According to DFT-HSE06, In on Al's site in α-Al2O3 in R-3c (charge +1, spin 1/2, about C1 symmetry) has a total aluminum spin population of -0.02 electrons, a total indium spin population of 0.00 electrons and a total oxygen spin population of 1.02 electrons.
At the DD-PBE0 on HSE06 geometries level, Al on Si's site next to interstitial Cu in α-quartz SiO2 in P3221 (charge -1, spin 1/2, about C2 symmetry) (remark: this charge is never the stable one) shows a total aluminum spin population of 0.00 electrons, a total copper spin population of 0.32 electrons, a total oxygen spin population of 0.42 electrons and a total silicon spin population of 0.25 electrons.
At the DD-PBE0 on HSE06 geometries level, the In vacancy neighboring substitutional Al on the Zn site in InGaZnO4 (IGZO) in P2/m (Ga/Zn row ordering, q = -1, S = 1/2, In site with 6 O neighbors at 2.19 Å on average, near-Cs symmetry) shows a total aluminum spin population of 0.00 electrons, a total gallium spin population of 0.00 electrons, a total indium spin population of -0.01 electrons, a total oxygen spin population of 1.01 electrons and a total zinc spin population of 0.01 electrons.
According to DFT-HSE06, the N vacancy neighboring substitutional C on the N site in w-aluminum nitride (net charge -1, electron spin 1/2, roughly Cs local symmetry) has a total aluminum spin population of 0.72 electrons, a total carbon spin population of 0.00 electrons and a total nitrogen spin population of 0.28 electrons.
At the PBEsol on HSE06 geometries level, the O vacancy neighboring substitutional Al on the Hf site in monoclinic hafnium oxide in P21/c (defect charge 0, S = 1/2, O position (3 × Hf, d_avg = 2.08 Å), ~C1 point symmetry) shows a total aluminum spin population of 0.07 electrons, a total hafnium spin population of 0.57 electrons and a total oxygen spin population of 0.36 electrons.
At the DFT-HSE06 level, Al on Si's site next to Zn on Si's site in diamond cubic Si in Fd-3m (charge 0, spin 1/2, about Cs symmetry) (remark: the cell is far too small for this state) shows a total aluminum spin population of 0.01 electrons, a total silicon spin population of 0.90 electrons and a total zinc spin population of 0.09 electrons.
At the PBEsol on HSE06 geometries level, substitutional Al on the Si site in HfSiO4 (hafnium silicate) in I41/amd (Q = +1, S = 1, ~C2) (remark: a lower, rearranged state exists; not a gapped ground state in this method) shows a total aluminum spin population of -0.01 electrons, a total hafnium spin population of -0.04 electrons, a total oxygen spin population of 2.06 electrons and a total silicon spin population of -0.01 electrons.
According to DFT-HSE06, Al on Si's site in β-Si3N4 in P63/m (charge 0, spin 1/2, about Cs symmetry) has a total aluminum spin population of 0.00 electrons, a total nitrogen spin population of 1.00 electrons and a total silicon spin population of 0.00 electrons.